First-principles data

With r2SCAN+rVV10, we obtain for Bi3W [Pnma, orthorhombic] an E_form of 0.4 eV/atom.

With r2SCAN+rVV10, we obtain for Bi2Sn [R-3m, rhombohedral] a cell volume per atom of 36 Å3/atom.

With DFT-r2SCAN, we obtain for MnCrTaC2P [P6_3mc, hexagonal] a cell volume per atom of 11 Å3/atom.

Calculations on SnCs4Te4 [I-42m, tetragonal] (temperature: 300, carriers: electrons, doping: 19) with strained cells' stresses (r2SCAN+rVV10) yield a longitudinal elastic stiffness given to AMSET of 19 GPa.

Calculations on TiNiB6N6F6 [P312, trigonal] with DFT-r2SCAN (remark: the magnetic order is undecided) yield a net spin moment of 0.1 μ_B/atom.

Calculations on W2LaAs5 [P-1, triclinic] with r2SCAN+rVV10 yield a calculated density of 8.69 g/cm³, an energy above the convex hull of competing phases of 103 meV/atom, an atomization energy per atom of 4.98 eV/atom and a Fermi-level density of states of 0.49 per eV per atom.

With r2SCAN+rVV10, we obtain for ZrInCuTe4 [C2/m, monoclinic] a cell volume per atom of 31 Å3/atom.

With DFT-r2SCAN, we obtain for the (210) surface of Nb6BeSn [Pm-3] a specific surface energy of 1.8 J m-2.

Calculations on ZnCoO2 [P-4m2] with r2SCAN+U yield a bulk modulus B of 147 GPa.

With DFT-r2SCAN, we obtain for Cu2KCl4F [P2_1/c, monoclinic] an E_form of -1.3 eV/atom.

With r2SCAN+rVV10, we obtain for Y2Sc2ZrP3 [I-4m2] an E_form of -1.2 eV/atom.

Calculations on NiCo3S4 [R-3m] with r2SCAN+rVV10 yield a calculated density of 4.69 g/cm³, an atomization energy per atom of 4.42 eV/atom and a Fermi-level density of states of 0.56 per eV per atom.